crystal; symmetry; case; method; remark; result; observed
SiGe; Imm2; -; GGA-PBEsol; -; "unit cell dimension a 3.922 Å; lattice parameter b 3.924 Å; c 27.62 Å; density 3.934 g/cc; avg. NN distance rNN 2.391 Å; shortest bond length from Si to its first coordination sphere 2.366 Å"; -
orthorhombic HfZrRu3N5; Imm2; -; revPBE; -; D(E) averaged from about 0.2 eV below to about 0.2 eV above EF 0.482 states/eV per atom; -
Al3B5N8; Pmm2; at 1 GPa; rev-vdW-DF2; -; cell volume per atom 10.1 Å^3/atom; -
Ga2SeS; -; freestanding sheet, under an in-plane biaxial strain of -1%; GGA-PBE; -; electron effective mass 0.20 m0; -
monoclinic GeSi11; C2; -; GFN1-xTB (tight binding); -; "polycrystalline longitudinal elastic wave velocity vl 7.764 km/s; vt (polycrystal) 4.379 km/s; Debye temperature (elastic) 516.2 K"; -
cubic La2MnFeO6; Fm-3m; -; GGA-PBEsol; -; "D(E) averaged from about 0.2 eV below to about 0.2 eV above EF 0.258 states/eV per atom; spin polarisation of the electronic states near the Fermi level -98.40 %; highest spin magnetic moment among all atomic sites 3.403 μB"; -
monoclinic GeSi3; Cm; +1% [100] uniaxial strain, lateral dimensions fixed; Tersoff (force field); -; "energy difference ΔE with respect to the unstrained lattice 1.093 meV atom⁻¹; uniaxial stress σ (positive in tension) 1.697 GPa"; -
monoclinic InScSi2O7; C2; -; SevenNet-0 (machine-learned potential); -; bulk elastic modulus 150 GPa; -
rhombohedral GeSb2Se4; R3m; -; DFT-LDA; doubtful: the gap is so narrow that the bands may be inverted; harmonic average of the effective mass of holes over crystal directions 0.221 m0; -
rhombohedral RuNi3Si8; R-3m; -; MACE-MPA-0 (machine-learned potential); -; bulk elastic modulus 158 GPa; -
trigonal Ga2Pb; P-3m1; in the unit cell of Al2Pb; r²SCAN; -; "avg. NN distance rNN 2.934 Å; mean Ga-site bond distance (CN = 3) 2.792 Å"; -
cubic CdTe; Fm-3m; in the unit cell of MnTe; MACE-MPA-0 (machine-learned potential); -; "VRH shear modulus G 27.96 GPa; modulus of elasticity (Hill average) 77.08 GPa; second-order elastic constant C11 200.7 GPa; second-order elastic constant C12 58.27 GPa; second-order elastic constant C44 13.16 GPa; Poisson's ratio (Hill) 0.379"; unstrained CdTe (F-43m): shear modulus 14.2 GPa, Young's modulus 36.5 GPa (polycrystal, 298 K, hot-pressed Irtran), Poisson's ratio 0.4